First-principles data

crystal & symmetry & system & method & result & expt. \\
\hline
TiFe6Al6 & P6/mmm & - & r2SCAN & net magnetization 0.90 μ_B/atom & - \\
monoclinic Hf₂TiO₆ & P2₁/c & - & HSE06 & formation energy -3.47 eV atom⁻¹ & - \\
tetragonal Sr₂NiO₂Cl₂ & I4/mmm & - & PBE & net magnetization 0.13 μ_B/atom & - \\
tetragonal Sc₅Si₃ & I4/mcm & - & PBE & crystal density 3.27 g/cc; E_compound − E_competing phases 62 meV/atom; cohesive energy (E_coh) 4.99 eV atom⁻¹; density of states at the Fermi level 1.25 per eV per atom & Sc5Si3 (Mn5Si3 type, P63/mcm): density 3.3 g/cm³ \\
Rb2PdBr5 & P4/mmm & - & HSEsol & formation energy -1.20 eV atom⁻¹ & - \\
orthorhombic Ti₂WC₃ & Immm & - & r2SCAN & crystal density 8.63 g/cc; E_compound − E_competing phases 35 meV/atom; cohesive energy (E_coh) 7.40 eV atom⁻¹; density of states at the Fermi level 0.28 per eV per atom & - \\
orthorhombic PdBi₂ & Pnnm & temperature: 300 & PET-MAD, anharmonic (SCPH), static frequency at 300 K (on a structure that the potential relaxed and DFT didn't) & lowest static optical phonon frequency at Γ (SCPH, ML potential, 300 K) 41 cm-1 & - \\
cubic NbMoBe₄ & F4̄3m & - & r2SCAN & crystal density 5.66 g/cc; cohesive energy (E_coh) 4.83 eV atom⁻¹; density of states at the Fermi level 0.57 per eV per atom & - \\